RuCp2 adsorbed on amorphous SiO2 with 4.1 F per nm², coverage 0.69 per nm², intact / r2SCAN+rVV10 (remark: one small patch, and a learned potential made the glass; the surface is metastable, as it has a lower form) / net QTAIM charge of the adsorbate: 0.03 e / VL shift upon adsorption: -0.13 eV
amorphous-phase InGaZnO4, O atom (bonded to 2 Ga and 2 Zn; 2.44 Å from the defect) at an O vacancy (charge 0; the missing O was bonded to 1 In, 1 Ga and 2 Zn; nearest metals Ga at 1.8 Å, In at 2.3 Å, Zn at 2.5 Å, Zn at 2.5 Å and Zn at 3.2 Å) / r2SCAN meta-GGA (remark: not checked against measurements; a learned potential made the glass; with the core hole its sign may differ) / O 1s binding energy shift in the initial-state approximation, relative to the O mean in the pristine film: 0.14 eV / O 1s binding energy shift in the initial-state approximation, relative to the same atom without the defect: 0.40 eV